Simulation summary

1. a-HfO2/a-SiO2 stack, interstitial O (charge +2; 1.8 Å into the amorphous HfO2 from the interface; nearest its centre are O at 0.0 Å, Hf at 2.1 Å and Hf at 2.2 Å) in a stack: PBEsol on HSE06 geometries (remark: atoms' shifts narrowly missed their lab check; one small model of the interface; includes a wider rearrangement of the stack; atoms move off their sites) defect-induced O 1s XPS binding energy shift in the initial-state approximation, averaged over the 2 atoms forming the lower-valued of 2 sets located 2.8 Å from the center of the defect 0.91 eV, defect-induced O 1s BE shift without final-state effects (one atom 2.8 Å from the defect center, higher signed value of the 2 site types there) 3.29 eV, initial-state O 1s binding energy shift due to the defect, for a single atom 2.9 Å from the defect centre 0.45 eV, initial-state O 1s binding energy shift due to the defect, for a single atom 3.0 Å from the defect centre 0.58 eV, defect-induced O 1s core-level binding energy shift (initial-state approximation, single atom at 3.1 Å from the defect centre, lower-valued of 2 groups there) 0.81 eV, defect-induced O 1s BE shift without final-state effects (one atom 3.1 Å from the defect center, higher signed value of the 2 site types there) 2.97 eV
2. orthorhombic Hf0.5Zr0.5O2(100) film on an amorphous SiO2 substrate, O vacancy with added 2 H (charge +2; at the interface; nearest its centre are H at 1.2 Å, O at 1.9 Å and H at 2.1 Å) in a stack: PBEsol on HSE06 geometries (remark: atoms' shifts narrowly missed their lab check; one small model of the interface; the alloy is an ordered stand-in) initial-state O 1s binding energy shift due to the defect, for a single atom 1.9 Å from the defect centre 2.02 eV, initial-state O 1s binding energy shift due to the defect, for a single atom 2.3 Å from the defect centre 0.79 eV, initial-state Zr 3d binding energy shift due to the defect, for a single atom 2.3 Å from the defect centre 0.83 eV, initial-state Si 2p binding energy shift due to the defect, for a single atom 2.4 Å from the defect centre 1.39 eV, mean initial-state O 1s core-electron binding energy shift (ΔCEBE) induced by the defect on 2 atoms lying 2.5 Å from its centre 0.56 eV, initial-state Si 2p binding energy shift due to the defect, for a single atom 2.6 Å from the defect centre 0.51 eV
3. monolayer WSe2 capped with amorphous HfO2, interstitial H (charge +1; 1.7 Å into the amorphous HfO2 from the interface; nearest its centre are H at 0.0 Å, O at 1.0 Å and O at 2.0 Å) in a stack: PBEsol on HSE06+D3(BJ) geometries (remark: atoms' shifts narrowly missed their lab check; one small model of the interface; includes a wider rearrangement of the stack) initial-state O 1s binding energy shift due to the defect, for a single atom 2.8 Å from the defect centre 0.22 eV, initial-state O 1s binding energy shift due to the defect, for a single atom 3.2 Å from the defect centre 0.17 eV, defect-induced O 1s core-level binding energy shift (initial-state approximation, single atom at 3.3 Å from the defect centre, lower-valued of 2 groups there) 0.17 eV, defect-induced O 1s BE shift without final-state effects (one atom 3.3 Å from the defect center, higher signed value of the 2 site types there) 0.33 eV, initial-state O 1s binding energy shift due to the defect, for a single atom 3.4 Å from the defect centre 0.14 eV, defect-induced O 1s core-level binding energy shift (initial-state approximation, single atom at 3.6 Å from the defect centre, lower-valued of 2 groups there) 0.12 eV
4. GaN(1-100)–SiO2 interface structure, O vacancy (charge +2; 5.5 Å into the amorphous SiO2 from the interface; nearest its centre are Si at 2.0 Å, O at 2.4 Å and O at 2.4 Å) in a stack: PBEsol on HSE06 geometries (remark: atoms' shifts narrowly missed their lab check; one small model of the interface) initial-state O 1s binding energy shift due to the defect, for a single atom 2.7 Å from the defect centre 2.81 eV, initial-state O 1s binding energy shift due to the defect, for a single atom 2.9 Å from the defect centre 2.26 eV, initial-state O 1s binding energy shift due to the defect, for a single atom 3.3 Å from the defect centre 2.10 eV, initial-state Si 2p binding energy shift due to the defect, for a single atom 3.4 Å from the defect centre 1.40 eV, initial-state O 1s binding energy shift due to the defect, for a single atom 3.4 Å from the defect centre 1.52 eV, defect-induced Si 2p core-level binding energy shift (initial-state approximation, single atom at 3.5 Å from the defect centre, lower-valued of 2 groups there) 1.61 eV
5. SiO2/Si0.75Ge0.25(110) system with the in-plane lattice parameter fixed to that of Si, Si dangling bond (backed by two O and one Si) with B in place of the Si (charge 0; 1.1 Å into the amorphous SiO2 from the interface; nearest its centre are B at 0.0 Å, O at 1.4 Å and O at 1.4 Å) in a stack: PBEsol on HSE06 geometries (remark: atoms' shifts narrowly missed their lab check; one small model of the interface) defect-induced O 1s BE shift without final-state effects (one atom 4.0 Å from the defect center, higher signed value of the 2 site types there) 0.15 eV, initial-state O 1s binding energy shift due to the defect, for a single atom 4.1 Å from the defect centre -0.03 eV
6. a-HfO2/a-Al2O3 stack, interstitial H (charge +1; 0.6 Å into the amorphous HfO2 from the interface; nearest its centre are H at 0.0 Å, O at 1.0 Å and O at 1.6 Å) in a stack: PBEsol on HSE06 geometries (remark: atoms' shifts narrowly missed their lab check; one small model of the interface; includes a wider rearrangement of the stack) defect-induced O 1s core-level binding energy shift (initial-state approximation, single atom at 3.2 Å from the defect centre, lower-valued of 2 groups there) 0.00 eV, defect-induced O 1s BE shift without final-state effects (one atom 3.2 Å from the defect center, higher signed value of the 2 site types there) 0.10 eV, initial-state Al 2p binding energy shift due to the defect, for a single atom 3.2 Å from the defect centre 0.14 eV, initial-state O 1s binding energy shift due to the defect, for a single atom 3.3 Å from the defect centre 0.18 eV
7. a-HfO2/a-InGa3Zn2O8 stack, O vacancy with added 2 F (charge 0; 2.4 Å into the amorphous InGa3Zn2O8 from the interface; nearest its centre are F at 1.0 Å, F at 1.4 Å and Ga at 1.6 Å) in a stack: PBEsol on HSE06 geometries (remark: atoms' shifts narrowly missed their lab check; one small model of the interface) initial-state O 1s binding energy shift due to the defect, for a single atom 3.6 Å from the defect centre 0.07 eV, initial-state O 1s binding energy shift due to the defect, for a single atom 3.8 Å from the defect centre -0.10 eV, defect-induced O 1s XPS binding energy shift in the initial-state approximation, averaged over the 2 atoms forming the lower-valued of 2 sets located 3.9 Å from the center of the defect -0.10 eV, defect-induced O 1s BE shift without final-state effects (one atom 3.9 Å from the defect center, higher signed value of the 2 site types there) 0.03 eV, initial-state Ga 2p binding energy shift due to the defect, for a single atom 4.0 Å from the defect centre 0.04 eV
8. TiN(001)/a-Al2O3/TiN(001) stack, interstitial O (1.9 Å into the amorphous Al2O3 from the electrode's outer plane; nearest its centre are O at 0.0 Å, Al at 1.9 Å and Al at 1.9 Å) in a stack: PBEsol on r²SCAN geometries (remark: atoms' shifts narrowly missed their lab check; one small model of the interface; the stack has a lower, rebuilt form; includes a wider rearrangement of the stack) defect-induced O 1s core-level binding energy shift (initial-state approximation, single atom at 3.1 Å from the defect centre, lower-valued of 2 groups there) -0.32 eV, defect-induced O 1s BE shift without final-state effects (one atom 3.1 Å from the defect center, higher signed value of the 2 site types there) -0.15 eV, initial-state Al 2p binding energy shift due to the defect, for a single atom 3.2 Å from the defect centre -0.81 eV
9. nitrided 4H-SiC/SiO2 stack with (0001) and (000-1) interfaces, interstitial H (charge +1; 1.1 Å into the amorphous SiO2 from the interface at the Si face (0001) of 4H-SiC; nearest its centre are H at 0.0 Å, C at 1.1 Å and H at 1.8 Å) in a stack: PBEsol on HSE06 geometries (remark: atoms' shifts narrowly missed their lab check; one small model of the interface) initial-state O 1s binding energy shift due to the defect, for a single atom 3.5 Å from the defect centre 0.44 eV, initial-state N 1s binding energy shift due to the defect, for a single atom 3.5 Å from the defect centre 0.37 eV, initial-state O 1s binding energy shift due to the defect, for a single atom 3.6 Å from the defect centre 0.37 eV, initial-state C 1s binding energy shift due to the defect, for a single atom 3.8 Å from the defect centre 0.49 eV, defect-induced C 1s core-level binding energy shift (initial-state approximation, single atom at 3.9 Å from the defect centre, lower-valued of 2 groups there) 0.50 eV, defect-induced ΔEB(C 1s) (initial state, averaged over 2 atoms 3.9 Å from the defect center, higher of 2 distinct values there) 0.64 eV
10. a-Al2O3/a-InGaZnO4 stack, O vacancy with added N (charge +4; spin moment 1 μB; 0.4 Å into the amorphous Al2O3 from the interface; nearest its centre are N at 0.0 Å, O at 1.3 Å and O at 1.5 Å) in a stack: PBEsol on HSE06 geometries (remark: atoms' shifts narrowly missed their lab check; one small model of the interface; includes a wider rearrangement of the stack; an unsure alignment; atoms move off their sites; the passivant doesn't stay bonded at the defect) defect-induced O 1s core-level binding energy shift (initial-state approximation, single atom at 3.6 Å from the defect centre, lower-valued of 2 groups there) 0.35 eV, defect-induced O 1s BE shift without final-state effects (one atom 3.6 Å from the defect center, higher signed value of the 2 site types there) 1.05 eV, initial-state Al 2p binding energy shift due to the defect, for a single atom 3.6 Å from the defect centre 0.76 eV, initial-state O 1s binding energy shift due to the defect, for a single atom 3.7 Å from the defect centre 0.42 eV
11. GeO2 film on the Ge(001) substrate in model 2, Ge dangling bond (backed by three Ge) (charge 0; spin moment 1 μB; at the interface; nearest its centre are Ge at 0.0 Å, Ge at 2.5 Å and Ge at 2.5 Å) in a stack: PBEsol on HSE06 geometries (remark: atoms' shifts narrowly missed their lab check; one small model of the interface) initial-state O 1s binding energy shift due to the defect, for a single atom 4.2 Å from the defect centre -0.02 eV
12. a-Al2O3/a-InGa3Zn2O8 stack, O vacancy with added N (charge -1; 5.4 Å into the amorphous Al2O3 from the interface; nearest its centre are N at 0.0 Å, Al at 1.8 Å and Al at 2.0 Å) in a stack: PBEsol on HSE06 geometries (remark: atoms' shifts narrowly missed their lab check; one small model of the interface; includes a wider rearrangement of the stack) defect-induced O 1s core-level binding energy shift (initial-state approximation, single atom at 2.7 Å from the defect centre, 3rd highest in value of 3 groups there) -0.48 eV, initial-state O 1s core-level shift (CLS) in binding energy due to the defect for a single atom at 2.7 Å from its centre (2nd highest in value of 3 inequivalent sites there) -0.42 eV, defect-induced chemical shift of the oxygen 1s binding energy (initial state, one atom, highest value among 3 environments at 2.7 Å from the defect centre) -0.18 eV, initial-state O 1s binding energy shift due to the defect, for a single atom 2.8 Å from the defect centre -0.19 eV, initial-state O 1s binding energy shift due to the defect, for a single atom 2.9 Å from the defect centre -0.24 eV, initial-state O 1s binding energy shift due to the defect, for a single atom 3.0 Å from the defect centre -0.25 eV
13. amorphous SiO2 on amorphous InGaZnO4 (model 2), O vacancy with added F (charge +1; 1.9 Å into the amorphous InGaZnO4 from the interface; nearest its centre are F at 0.0 Å, Zn at 2.2 Å and In at 2.3 Å) in a stack: PBEsol on HSE06 geometries (remark: atoms' shifts narrowly missed their lab check; one small model of the interface) defect-induced O 1s BE shift without final-state effects (one atom 2.7 Å from the defect center, higher signed value of the 2 site types there) 0.32 eV, mean initial-state O 1s core-electron binding energy shift (ΔCEBE) induced by the defect on 2 atoms lying 2.8 Å from its centre 0.33 eV, mean initial-state O 1s core-electron binding energy shift (ΔCEBE) induced by the defect on 2 atoms lying 2.9 Å from its centre 0.21 eV, initial-state O 1s binding energy shift due to the defect, for a single atom 3.0 Å from the defect centre 0.28 eV, defect-induced O 1s core-level binding energy shift (initial-state approximation, single atom at 3.1 Å from the defect centre, lower-valued of 2 groups there) 0.10 eV, defect-induced O 1s BE shift without final-state effects (one atom 3.1 Å from the defect center, higher signed value of the 2 site types there) 0.44 eV